Calculations on the reaction HCl* → Cl* + H* on Si/Ti-terminated C54-TiSi2(131) (axes a < b < c) with RPBE//rev-vdW-DF2 (remark: no saddle, as the path falls straight to the products; a reactant or product has no intact minimum) yield an E_max(proposed path) − E(gas-phase reactant) of 0.27 eV.
With r2SCAN+rVV10//rev-vdW-DF2, we obtain for Co(CO)₄* → Co(CO)₃* + CO* on Co-precovered, Si-terminated CoSi₂(111) (5.4 Co/nm²) (slab cell with a surface area of 1.12 nm²) (remark: the same calculation in rev-vdW-DF2 missed its lab check on clean surfaces' barriers; may include the slab's own magnetism; the program warned about an electronic state; no saddle, as the path falls straight to the products; the top lies below the separated reactants or products) an E_max(proposed path) − E(gas-phase reactant) of -3.36 eV.
With rev-vdW-DF2, we obtain for cleavage of MoOCl₄* into MoOCl₃* + Cl* on a Mo₃Si(110) slab terminated by Si and pre-covered by 5.9 CH₃ per nm² (slab cell with a surface area of 1.35 nm²) (remark: this method missed its lab check on clean surfaces' barriers; the layer rearranges into a higher form than its reference, and a lower one may exist; no saddle, and the path may rise further) an E_max(proposed path) − E(gas-phase reactant) of -2.24 eV.
With rev-vdW-DF2, we obtain for the reaction O3* → O2* + O* on Ir(111) precovered with 5.8 O per nm² (1.03 nm² cell) (remark: this method missed its lab check on clean surfaces' barriers; any barrier to entering the layer is left out; no saddle was found on the path) an E_max(proposed path) − E(gas-phase reactant) of -2.46 eV.
With r2SCAN+rVV10//rev-vdW-DF2, we obtain for SiH₄* → SiH₃* + H*, Ni/Si-terminated NiSi(111), 1.3 iPr-amd nm⁻² precoverage (1.54 nm² cell, iPr-amd: N,N'-diisopropylacetamidinate) (remark: the same calculation in rev-vdW-DF2 missed its lab check on clean surfaces' barriers; any barrier to entering the layer is left out; no saddle was found on the path; the top lies below the separated reactants or products) an E_max(proposed path) − E(gas-phase reactant) of -0.52 eV.
With r2SCAN+rVV10//rev-vdW-DF2, we obtain for the reaction Ru(PhEt)(chd)* → Ru(PhEt)* + chd* on Ru(10-15) precovered with 5.9 CO per nm² (1.69 nm² cell, PhEt: ethylbenzene, chd: 1,3-cyclohexadiene) (remark: the same calculation in rev-vdW-DF2 missed its lab check on clean surfaces' barriers; the barrier may be far too high, as the path may not begin at the reactant's lowest pose; the barrier may be far too high, as the top wasn't joined to the reactant; no saddle, as the path falls straight to the products) an E_max(proposed path) − E(gas-phase reactant) of -4.54 eV.
Calculations on the reaction AlH(CH3)2* → AlH(CH3)* + CH3* on Al-terminated γ-TiAl(110) precovered with 7.3 I per nm² (slab cell with a surface area of 1.37 nm²) with optB88-vdW//rev-vdW-DF2 (remark: the same calculation in rev-vdW-DF2 missed its lab check on clean surfaces' barriers; the layer has a lower arrangement that the search missed; the barrier may be too high, as the path starts above the reactants' lowest state; the surface itself rearranges; counts from the reactant's rearranged layer; the top may be too high, as its layer is in a higher form than the reactant's; the search may have missed a lower arrangement of the layer; may include a further rebuilding of the surface; any barrier to entering the layer is left out; no saddle was found on the path) yield an E_max(proposed path) − E(gas-phase reactant) of 0.32 eV.